Computed values

WTa4C5 (No. 71) by PET-MAD-S 1.6 (machine-learned potential) → E_f -0.54 eV atom⁻¹
CoFe2Mn2 (No. 12) by PET-OMat-S (machine-learned potential) → shear modulus (VRH average) 77.90 GPa, modulus of elasticity (Hill average) 203.8 GPa, Hill-averaged Poisson ratio 0.308, longitudinal wave speed c_L in a polycrystal 5.821 km/s, polycrystalline transverse sound velocity 3.066 km/s, Debye temperature from elastic constants 455.6 K
B2 AlIr (No. 221), (110)-oriented surface, 10.6 Å film by PBEsol → average nearest-neighbor distance ⟨d_NN⟩ 2.544 Å, slab thickness d between the centres of the outermost atoms 8.735 Å, shortest nearest-neighbor distance 2.493 Å
Ga2Zn16Se3S6Te9 (No. 1), close pair by PET-OMat-S+D3(BJ) (machine-learned potential) → defect–defect interaction energy (negative if attractive) -0.592 eV
MoWGe2Si2 (No. 99) by PET-OMAD-S (machine-learned potential) → average volume per atom 14.1 A^3/atom
Mg5ZnO6 (P-6m2), neutral O vacancy (site 4 of 4), 36-atom cell, from the pure elements by PBE → E_f 4.44 eV
Ge2SiN4 (I-42d), In substituting for Ge, 1 in 8 by PBEsol → unit-cell parameter a 6.823 Å, c 6.644 Å, average bond length at the dopant site (4 nearest neighbors) 2.077 Å, relative change in mean atomic volume 3.240 %
ilmenite-type zinc metagermanate (No. 148), magnesium dopant on a zinc site, 1 in 8 by PBE → unit-cell parameter a 5.040 Å, c 14.06 Å, average bond length at the dopant site (3 nearest neighbors) 2.052 Å, relative change in mean atomic volume -0.303 %
W3Hf3C5 (No. 8) by r²SCAN → E_f -0.56 eV atom⁻¹
PtPdCl4 (No. 7), two-dimensional (2D) nanosheet, 2 layers by LDA (remark: doubtful: it includes the strain energy of another functional's geometry) → cleaving energy 0.22 J m⁻²
chromium monotelluride (CrTe), (10-10) slab, about 10 Å thick, with Se for the outermost Te by PBEsol → work function 4.61 eV
HZO (HfZrO4) (No. 59), (010)-oriented surface, 5.4 Å film by PBEsol → VBM depth below vacuum 4.92 eV
In2TeSe, (110) slab, about 9 Å thick ({100} on the underlying cubic axes), with La for the outermost In by HSE06 → calculated band gap 0.00 eV
NbTa3Li2Na2O12 (No. 146) by PBE (remark: doubtful) → electron band mass 1.05 m_0
MnP-type WP (Pnma), (001) surface, 6.2 Å film by r²SCAN → work function 4.94 eV
cubic silver(I) oxide, (111)-oriented surface, 8.1 Å film by r²SCAN → VBM depth below vacuum 5.14 eV
Pd2LaSb2 (No. 129), (100)-oriented surface, 9.2 Å film by LDA → density of electronic states g(E) within roughly 0.2 eV on either side of the Fermi level 0.518 states/eV per atom
W3GeSi5 (No. 42), (010)-oriented surface, 20.5 Å film by PBEsol → average nearest-neighbor distance ⟨d_NN⟩ 2.558 Å, slab thickness d between the centres of the outermost atoms 18.39 Å, shortest nearest-neighbor distance 2.495 Å
FeCo (No. 65), (010)-oriented surface, 6.0 Å film by LDA → density of electronic states g(E) within roughly 0.2 eV on either side of the Fermi level 0.907 states/eV per atom, near-E_F spin polarization -56.40 %, highest spin moment of any atom 2.891 μ_B
Al2InN3 (No. 156) by PBEsol → calculated maximum bandgap in the neighbourhood of the Fermi energy 0.960 eV, calculated E_gap (HOMO-LUMO) 0.960 eV
bismuth telluride chloride (BiTeCl) (No. 186), two-dimensional (2D) nanosheet, 3 layers by PBE+D3(BJ) → electron band mass 0.20 m_0
SnSi5Ge5C (No. 6) by PET-MAD-S 1.6 (machine-learned potential) → average volume per atom 20.3 A^3/atom
PbCsBrCl2 perovskite (No. 123) by MACE-MPA-0 (machine-learned potential) → E_f -1.58 eV atom⁻¹
In2CuAu3 (No. 99), (110)-oriented surface, 10.0 Å film by PBEsol → work function 4.67 eV